Hf₆AlSiC₄ (P-6m2, no. 187); WC; DOS within ~0.4 eV of EF: 0.260 states/eV per atom
Cu₂Al₂HfSnO₈ (Imm2, no. 44); MS2; DOS within ~0.4 eV of EF: 0.235 states/eV per atom; DOS spin polarization near EF: -61.82 %; largest local spin magnetic moment μ_spin: 0.250 μB
tetragonal Be₁₂Ti; WC; DOS within ~0.4 eV of EF: 0.219 states/eV per atom
IrRh₂Co₉ (P-62m, no. 189), +2.25% (0001) biaxial strain; DFT-PBE (remark: doubtful: the average over energy may be far from the value at the Fermi level itself, and can even change the other way); DOS within ~0.4 eV of EF: 1.172 states/eV per atom
Cu6Al5 (C2/c), +3% biaxial strain in the (001) plane, other dimensions held; DFT (LDA); DOS within ~0.4 eV of EF: 0.347 states/eV per atom
Hf₃Zr₃Al₆C₁₀ (P3m1, no. 156), pressure: 10 GPa; DFT-r2SCAN; DOS within ~0.4 eV of EF: 0.079 states/eV per atom
ZrTi₂N₃ (C2/m, no. 12), +1.2% (010) biaxial strain; DFT (LDA); DOS within ~0.4 eV of EF: 0.405 states/eV per atom
CsRbW₄O₁₂ (F-43m, no. 216); DFT (LDA); DOS within ~0.4 eV of EF: 0.503 states/eV per atom
SnGe₁₀Si (Pm, no. 6), shear strain of +0.75% between the [001] and [010] directions; DFT (LDA); DOS within ~0.4 eV of EF: 0.057 states/eV per atom; ΔE vs. the undeformed cell: 0.171 meV/atom; shearing stress: 0.319 GPa
ScFe₆Sn₆ (P6/mmm, no. 191); DFT (LDA); DOS within ~0.4 eV of EF: 0.923 states/eV per atom; DOS spin polarization near EF: -32.56 %; largest local spin magnetic moment μ_spin: 2.060 μB
HfVO₄ (Pmc2₁, no. 26), [001] axis strained uniaxially by +1%; DFT-r2SCAN; DOS within ~0.4 eV of EF: 0.140 states/eV per atom; DOS spin polarization near EF: 98.14 %; largest local spin magnetic moment μ_spin: 1.060 μB
FeNiBi₂ (Cmmm, no. 65), +2.4% axial strain along [100] at fixed cross-section; DFT-PBEsol; DOS within ~0.4 eV of EF: 0.872 states/eV per atom; DOS spin polarization near EF: -32.74 %; largest local spin magnetic moment μ_spin: 2.445 μB; ΔE vs. the undeformed cell: 4.646 meV/atom; uniaxial stress (+ tensile, − compressive): 3.171 GPa
Hf₃ZrSe₃STe₄ (Cm, no. 8), [010] axis strained uniaxially by +1.6%; DFT (LDA); DOS within ~0.4 eV of EF: 0.228 states/eV per atom
Co₂Ni₃Si₁₀ (Immm, no. 71); optB88-vdW; DOS within ~0.4 eV of EF: 0.169 states/eV per atom
ReTe₂ (Pa-3, no. 205); revPBE (remark: doubtful); DOS within ~0.4 eV of EF: 1.020 states/eV per atom
LiNb₂O₅ (Cmcm, no. 63); AM05; DOS within ~0.4 eV of EF: 0.235 states/eV per atom
GeS₂ (Pa-3, no. 205), in the unit cell of SnS₂; DFT-PBEsol; DOS within ~0.4 eV of EF: 0.651 states/eV per atom
VFe₆Co₅ (Cmmm, no. 65); DFT-PBE (remark: doubtful); DOS within ~0.4 eV of EF: 0.789 states/eV per atom; DOS spin polarization near EF: -43.63 %; largest local spin magnetic moment μ_spin: 2.793 μB
InCuO (Cmme, no. 67); DFT-PBE (remark: doubtful: the average over energy may be far from the value at the Fermi level itself, and can even change the other way); DOS within ~0.4 eV of EF: 0.166 states/eV per atom
Ta6AsP5 (P-62m), +1% uniaxial strain along [0001]; DFT-PBE; DOS within ~0.4 eV of EF: 0.323 states/eV per atom
Nb₂WMoSe₈ (Imm2, no. 44); DFT (LDA); DOS within ~0.4 eV of EF: 0.425 states/eV per atom
Mo₆NiS₈ (R-3, no. 148); DFT (LDA) (remark: doubtful); DOS within ~0.4 eV of EF: 0.675 states/eV per atom; DOS spin polarization near EF: -6.73 %
TaMo₃Se₈ (Imm2, no. 44); r2SCAN+rVV10 (remark: doubtful); DOS within ~0.4 eV of EF: 0.255 states/eV per atom
NaVPO₅ (C2/c, no. 15), NM calculation; LDA+U; DOS within ~0.4 eV of EF: 0.292 states/eV per atom